compound & case & method & remark & oxygen-17 quadrupolar coupling C_Q [MHz] \\
\hline
non-crystalline InGaZnO4 & O atom (bonded to 3 In and 1 Ga at 1.83 to 2.27 Å), defect-free quenched configuration #5 & LAK on r2SCAN geometries & such values missed their lab check; a learned potential made the glass & -2.06 \\